r2SCAN run on Al3 Ca3 Pt1 in C2/m finished: distance between the nearest platinum and aluminum atoms = 2.47 angstrom, distance between nearest aluminum atoms = 2.71 angstrom, distance between the nearest calcium and platinum atoms = 3.11 angstrom, distance between the nearest calcium and aluminum atoms = 3.17 angstrom
r2SCAN run on SrCaPd4Sn2 in P-6m2 finished: distance between the nearest palladium and tin atoms = 2.71 angstrom, distance between the nearest calcium and palladium atoms = 2.89 angstrom, distance between the nearest strontium and palladium atoms = 3.15 angstrom
r2SCAN run on Al1 Cs1 O8 Si3 in P-1 finished: distance between the nearest silicon and oxygen atoms = 1.59 angstrom, distance between the nearest aluminum and oxygen atoms = 1.74 angstrom, distance between the nearest cesium and oxygen atoms = 3.05 angstrom
r²SCAN+U run on Ni2(SeO3)F2 in Pnma finished: distance between the nearest selenium and oxygen atoms = 1.71 angstrom, distance between the nearest nickel and oxygen atoms = 2.02 angstrom, distance between the nearest nickel and fluorine atoms = 2.03 angstrom
r²SCAN+U run on BiCu2O2(AsO4) in Pnma finished: distance between the nearest arsenic and oxygen atoms = 1.67 angstrom, distance between the nearest copper and oxygen atoms = 1.93 angstrom, distance between the nearest bismuth and oxygen atoms = 2.23 angstrom
r2SCAN run on In1 Sc6 Zr1 in P4/mmm finished: distance between the nearest scandium and indium atoms = 3.22 angstrom, distance between nearest scandium atoms = 3.22 angstrom, distance between the nearest scandium and zirconium atoms = 3.22 angstrom
r2SCAN run on Ag5 Bi1 Sc6 in Immm finished: distance between the nearest scandium and silver atoms = 2.84 angstrom, distance between the nearest scandium and bismuth atoms = 3.04 angstrom
r2SCAN run on Li3YBi2Se6 in C2/m finished: distance between the nearest lithium and selenium atoms = 2.79 angstrom, distance between the nearest yttrium and selenium atoms = 2.88 angstrom, distance between the nearest bismuth and selenium atoms = 2.92 angstrom
r²SCAN+rVV10 run on Tl5CmS4 in C2/m finished: dNN(Cm–S) = 2.80 angstrom, distance between the nearest thallium and sulfur atoms = 2.81 angstrom
r2SCAN run on ScZr2NiIr2Al3 in Amm2 finished: distance between the nearest nickel and aluminum atoms = 2.45 angstrom, distance between the nearest iridium and aluminum atoms = 2.71 angstrom, distance between the nearest zirconium and iridium atoms = 2.75 angstrom, distance between the nearest scandium and iridium atoms = 2.78 angstrom
r2SCAN run on O9 Ra3 Yb4 in R32 finished: distance between the nearest ytterbium and oxygen atoms = 2.17 angstrom, distance between the nearest radium and oxygen atoms = 2.80 angstrom
r2SCAN run on Ca2 Ni4 Sb3 Sn1 in P-4m2 finished: distance between the nearest nickel and antimony atoms = 2.49 angstrom, distance between the nearest nickel and tin atoms = 2.56 angstrom, distance between the nearest calcium and nickel atoms = 3.28 angstrom